First-principles data

Within PET-OMat-S (machine-learned potential), Mn substituting for Cu in CuCdAlTe3 [Cm] (1 in 6) is found to have a substitutional energy of 0.50 eV.